Simulation summary

- non-crystalline SiO2 with 4.1 surface OH groups per square nanometer, reaction O-[C4H12NSi]* + Hf(OtBu)4 → O-Hf(OtBu)3* + [C4H12NSi]OtBu (Hf(OtBu)4 = tetrakis(tert-butoxo)hafnium) at a full inhibitor layer of bis(dimethylamino)dimethylsilane (bound by SiMe2(NMe2)2 + H* → SiC4H12N* + C2H7N; 2.1 per nm²), 1.45 nm² cell: optB88-vdW//r2SCAN+rVV10 (remark: not checked against measurements; one patch of a glass that a learned potential made; the slab has a lower form) saddle-point energy relative to the isolated reactants 1.71 eV, ΔE_rxn (separated reactants → adsorbed products) 1.03 eV, E(separated products) − E(separated reactants) 0.10 eV
- clean Ru(0001), reaction Ru(EtCp)2 → C14H17Ru* + H* (by C-H scission; Ru(EtCp)2 = bis(ethylcyclopentadienyl)ruthenium) at a full inhibitor layer of (dimethylamino)trimethylsilane (bound by SiMe3(NMe2) → SiC5H14N* + ½ H2; 1.9 per nm²), less one molecule per cell,, 1.57 nm² cell: rev-vdW-DF2//r2SCAN+rVV10 (remark: not checked against measurements; an unconfirmed saddle) saddle-point energy relative to the isolated reactants -0.71 eV, ETS(inhibited) − ETS(uninhibited), each at its best site 1.13 eV
- non-crystalline Al2O3 with 7.2 surface OH groups per square nanometer, reaction Mo(CO)6 → Mo(CO)5* + CO at a full inhibitor layer of HCOOH (bound by HCOOH + OH* → CHO2* + H2O; 4.5 per nm²), less one molecule per cell,, 1.11 nm² cell: HSE06-D3(BJ)//r2SCAN+rVV10 (remark: not checked against measurements; one patch of a glass that a learned potential made; the slab has a lower form) saddle-point energy relative to the isolated reactants 0.70 eV, activation barrier relative to the adsorbed state 1.44 eV, ΔE_rxn (separated reactants → adsorbed products) 0.57 eV, E(separated products) − E(separated reactants) 0.77 eV
- amorphous HfO2 with 6.7 OH per nm², reaction O-H* + Hf(NMe2)4 → O-Hf(NMe2)3* + HNMe2 (Hf(NMe2)4 = tetrakis(dimethylamido)hafnium) at a full inhibitor layer of aniline (bound by aniline + OH* → C6H6N* + H2O; 4.2 per nm²), 1.19 nm² cell: ωB97M-V//r2SCAN+rVV10 (remark: not checked against measurements; a surface atom is drawn up, over an unknown barrier; an unconfirmed saddle; one patch of a glass that a learned potential made) saddle-point energy relative to the isolated reactants 1.57 eV, activation barrier relative to the adsorbed state 2.39 eV, ETS(inhibited) − ETS(uninhibited), each at its best site 3.70 eV
- clean W(110), reaction [C4H7O]* + MoO2Cl2 → Cl* + [C4H7O]MoO2Cl* at a full inhibitor layer of butanal (bound by butanal → C4H7O* + ½ H2; 4.0 per nm²), 1.48 nm² cell: r2SCAN+rVV10 (remark: not checked against measurements; a higher saddle may lie on the way) saddle-point energy relative to the isolated reactants -0.64 eV, activation barrier relative to the adsorbed state 0.98 eV
- amorphous Si3N4 with surface densities of 4.3 NH2 and 4.3 NH per nm², reaction N-H* + Ru(EtCp)2 → N-Ru(EtCp)* + EtCpH (Ru(EtCp)2 = bis(ethylcyclopentadienyl)ruthenium), 1.16 nm² cell: rev-vdW-DF2//r2SCAN+rVV10 (remark: r2SCAN+rVV10 missed its lab check on barriers; a higher saddle may lie on the way; a lower path may exist; its edge-sharing tetrahedra may be unusually reactive; one patch of a glass that a learned potential made; the slab has a lower form) saddle-point energy relative to the isolated reactants 1.62 eV